First-principles data

Within r²SCAN on r²SCAN+rVV10 geometries, reacted BCl3 (split into BCl2 (on Al and O) and Cl (on Al)) on bare α-Al2O3(0001) (coverage 0.73 per nm²) (remark: other products may be lower) is found to have an adsorbate-induced VL shift vs. the surface before adsorption of 0.75 eV.

Within r²SCAN on r²SCAN+rVV10 geometries, intact adsorbed AlMe3 on (101) face of alpha-cristobalite SiO2 carrying 4.9 hydroxyls per square nanometre as single silanols (coverage 0.61 per nm²) is found to have an adsorbate-induced VL shift vs. the surface before adsorption of 0.23 eV.